First-principles data

At the SevenNet-0 (machine-learned potential) level, scheelite-type silver(I) perrhenate(001) surface (8.5 Å slab) shows an E_surf of 0.2 J/m².
According to PBEsol, In4As3N (space group Pm-3m) has a formation energy from the elements of 0.3 eV/atom.
According to PBEsol, YScN₂(010) surface (space group C2/m) (8.3 Å slab) has an E_vac − E_CBM of 2.7 eV.
According to optB88-vdW, a neutral vacancy on the Cu sublattice (V_Cu) in WMoCuAl₅ (space group P4/mmm) (32-atom simulation cell, with respect to the elemental phases) (remark: doubtful: it includes the strain energy of another functional's geometry) has a formation enthalpy of 1.1 eV.
According to revPBE+D3(BJ), AuGaS₂ (space group R3m) (remark: doubtful) has an average Fermi velocity of 3.260 10⁵ m/s.
At the SevenNet-l3i5+D3(BJ) (machine-learned potential) level, a neutral Bi-on-Te antisite (5-fold site) in BiSb3S3Te3 (space group Cm) (30-atom cell, from the pure elements) shows a formation enthalpy of 0.4 eV.
At the r2SCAN level, CdInGaSe₄ (space group I4̄) shows a cell volume per atom of 27 Å3/atom.
According to PBE, a neutral Se-on-S antisite (Se_S) (site 5 of 7) in ordered WS₁.₇₅Se₀.₂₅ (space group Pm) (24-atom simulation cell, with respect to the elemental phases) (remark: doubtful: it includes the strain energy of another functional's geometry) has a formation enthalpy of 0.7 eV.